AlAs3GaIn (P3m1)
functional: PBE
min. optical phonon freq. at Γ (imag. as negative): 45.35 cm⁻¹

AsSb3SeTe5 (Cm)
functional: MACE-MPA-0+D3(BJ) (machine-learned potential)
min. optical phonon freq. at Γ (imag. as negative): -55.01 cm⁻¹

GeSi (R-3m), ε_biax = -1.5% in the (11-20) plane, all other strains zero
functional: LDA
min. optical phonon freq. at Γ (imag. as negative): 73.93 cm⁻¹

C5Si4Sn (P3m1), -2.4% equibiaxial strain in (0001)
functional: GFN1-xTB (tight binding)
min. optical phonon freq. at Γ (imag. as negative): 88.78 cm⁻¹

Co3Nb (Pm-3m), using the NbIr3 cell parameters
functional: PBEsol
min. optical phonon freq. at Γ (imag. as negative): 94.79 cm⁻¹

Mg2SeTe4Zn3 (R3m)
functional: PET-OMAD-S+D3(BJ) (machine-learned potential)
min. optical phonon freq. at Γ (imag. as negative): 23.66 cm⁻¹

In2SSe (P-3m1)
functional: LDA
min. optical phonon freq. at Γ (imag. as negative): 19.43 cm⁻¹

TiNbCAs (R3m)
functional: PET-OMat-S (machine-learned potential)
min. optical phonon freq. at Γ (imag. as negative): 161.8 cm⁻¹